{"compound": "VTa3N4O4", "space_group": "Cm", "method": "DFT (PBEsol)", "volume per atom [Å3/atom]": 12.9}
{"compound": "T2-MgAl2C2", "space_group": "P-3m1", "method": "GLLB-SC", "hole effective mass (harmonic mean over directions) [m0]": 0.653}
{"compound": "Ti2CaBaO6", "space_group": "Fm-3m", "system": "on the lattice of BaSrTi2O6", "method": "DFT (PBEsol)", "lowest Γ-point phonon frequency excluding acoustic modes (imaginary reported as negative) [cm⁻¹]": -164.8, "ε_∞ (isotropic average)": 6.597, "directionally averaged long-wavelength refractive index": 2.568, "signed birefringence (n_ε − n_ω)": 0.000}
{"compound": "AlGa2InO6", "space_group": "Cm", "system": "+3% uniaxial strain along [010]", "method": "DFT (PBEsol)", "calculated E_g (direct) [eV]": 2.147}